Simulation summary

We ran HSE06 on a Si dangling bond (backed by three C) near the interface of Al2O3 on 4H-SiC(0001) (0.9 Å into the 4H-SiC from interface 1, the Si face, (0001), of 4H-SiC against Al2O3, total charge 0, reaction: Si-H + H′2 → Si-H′ + HH′) (remark: one path at one site in one model; this method missed its lab check) and found that its initial-state energy relative to the isolated neutral passivated site and gas-phase H$_{2}$ is 1.20 eV, its transition-state energy E$_{TS}$ referenced to the isolated neutral passivated dangling bond and H$_{2}$(g) is 3.07 eV and its relative energy of the final state (zero = neutral passivated site alone + H$_{2}$ gas) is 1.20 eV.